{"formula": "Bi₂PbSr₂Si₃O₁₂", "sg": "P1̄", "xc": "r2SCAN", "shear modulus [GPa]": 35, "Young's modulus [GPa]": 87}